Simulation summary

With EAM (force field), we obtain for dhcp aluminum in #194 (+1.5% [1-100]/[11-20] shear strain) an energy relative to the unstrained cell of 0.416 meV/atom and a shear stress of 0.535 GPa.
With SevenNet-l3i5 (machine-learned potential), we obtain for PtV2P2Br2 in C2/m (+2% uniaxial strain along [100]) an energy relative to the unstrained cell of 1.742 meV/atom and a uniaxial stress, positive in tension of 1.424 GPa.
Calculations on ordered AlAs0.5Sb0.5 in #160 (+2.25% [1-100]/[0001] shear strain) with DFT (PBE) yield an energy relative to the unstrained cell of 1.224 meV/atom and a shear stress of 0.646 GPa.
Calculations on InScGaAlO6 in #146 (-0.75% [0001] uniaxial strain) with MACE-MPA-0 (machine-learned potential) yield an energy relative to the unstrained cell of 0.451 meV/atom and a uniaxial stress, positive in tension of -1.766 GPa.
With DFT (PBE), we obtain for In3PAsSb in #44 (ε_biax = +1.5% in the (001) plane, all other strains zero) an energy relative to the unstrained cell of 3.603 meV/atom and a mean in-plane stress, positive in tension of 1.500 GPa.
Calculations on TiCo2Ni in #123 ((100) plane strained biaxially by +1.6%) with MACE-MPA-0 (machine-learned potential) yield an energy relative to the unstrained cell of 5.760 meV/atom and a mean in-plane stress, positive in tension of 4.670 GPa.
Calculations on K3Ca2SbO6 in #70 (+2.25% [001]/[010] shear strain) with DFT (PBEsol) yield an energy relative to the unstrained cell of 0.973 meV/atom and a shear stress of 0.933 GPa.
Calculations on Ga2AlN3 in #156 ((0001) plane strained biaxially by +3%) with DFT (PBEsol) yield an energy relative to the unstrained cell of 26.44 meV/atom and a mean in-plane stress, positive in tension of 12.27 GPa.
With rigid-ion Morse (force field), we obtain for ordered BaZr0.5Ti0.5O3 in #25 (ε_biax = -2.25% in the (001) plane, all other strains zero) (remark: doubtful) an energy relative to the unstrained cell of 19.76 meV/atom and a mean in-plane stress, positive in tension of -10.86 GPa.
With PET-OMat-S+D3(BJ) (machine-learned potential), we obtain for MgCd2Te3 in #156 (ε_biax = +2% in the (0001) plane, all other strains zero) an energy relative to the unstrained cell of 7.196 meV/atom and a mean in-plane stress, positive in tension of 1.649 GPa.
Calculations on ordered Hf0.75Ti0.25Se2 in #12 (+3% [100]/[010] shear strain) with optB88-vdW yield an energy relative to the unstrained cell of 0.802 meV/atom and a shear stress of 0.347 GPa.
Calculations on ordered SrTi0.5Hf0.5O3 in #38 ((001) plane strained biaxially by +2%) with PET-OMAD-S+D3(BJ) (machine-learned potential) yield an energy relative to the unstrained cell of 9.744 meV/atom and a mean in-plane stress, positive in tension of 6.016 GPa.
With DFT (PBEsol), we obtain for ordered Ge1.5Si1.5N4 in #146 ((0001) plane strained biaxially by -1.5%) an energy relative to the unstrained cell of 8.046 meV/atom and a mean in-plane stress, positive in tension of -8.073 GPa.
Calculations on a 2D sheet of lead(II) oxide (uniaxially strained by +0.5% along a shortest lattice vector) with PET-OMat-S (machine-learned potential) yield an energy relative to the unstrained cell of 0.047 meV/atom and a uniaxial stress, positive in tension of 0.076 N/m.
Calculations on TiRuIrAl in #99 ((110) plane strained biaxially by +1.2%) with MACE-MPA-0 (machine-learned potential) yield an energy relative to the unstrained cell of 5.419 meV/atom and a mean in-plane stress, positive in tension of 4.943 GPa.
Calculations on TiNbSi4 in F222 (+1.6% uniaxial strain along [100], other dimensions held) with SevenNet-l3i5 (machine-learned potential) yield an energy relative to the unstrained cell of 2.698 meV/atom and a uniaxial stress, positive in tension of 3.643 GPa.
Calculations on ordered ZnS0.5Te0.5 in #160 ((0001) plane strained biaxially by -1.6%) with DFT (PBEsol) yield an energy relative to the unstrained cell of 4.852 meV/atom and a mean in-plane stress, positive in tension of -2.002 GPa.
With DFT-LDA, we obtain for NaMgAs in #129 (-1.5% [100] uniaxial strain) an energy relative to the unstrained cell of 1.277 meV/atom and a uniaxial stress, positive in tension of -1.254 GPa.
Calculations on HfZrTi2O8 in Pm (-0.8% biaxial strain in the (001) plane) with SevenNet-l3i5 (machine-learned potential) yield an energy relative to the unstrained cell of 0.698 meV/atom and a mean in-plane stress, positive in tension of -0.725 GPa.
Calculations on AlN in Fm-3m (+1.6% biaxial strain in the (111) plane, other dimensions held) with PBE+D2 yield an energy relative to the unstrained cell of 8.921 meV/atom and a mean in-plane stress, positive in tension of 10.55 GPa.
With PET-OMat-S (machine-learned potential), we obtain for ordered Mg1.5Cd0.5NI in #35 (+1.6% [010] uniaxial strain) an energy relative to the unstrained cell of 1.775 meV/atom and a uniaxial stress, positive in tension of 1.546 GPa.
Calculations on ordered Ga0.5Al0.5P in #115 (+0.75% [100] uniaxial strain) with GFN1-xTB (tight binding) yield an energy relative to the unstrained cell of 0.368 meV/atom and a uniaxial stress, positive in tension of 0.729 GPa.
Calculations on L12 Pd3Sn (+0.5% [111] uniaxial strain) with MACE-MPA-0+D3(BJ) (machine-learned potential) yield an energy relative to the unstrained cell of 0.258 meV/atom and a uniaxial stress, positive in tension of 1.028 GPa.
Calculations on monoclinic hafnium oxide in #14 (ε_biax = +4.5% in the (001) plane, all other strains zero) with DFT (PBEsol) yield an energy relative to the unstrained cell of 69.45 meV/atom and a mean in-plane stress, positive in tension of 19.50 GPa.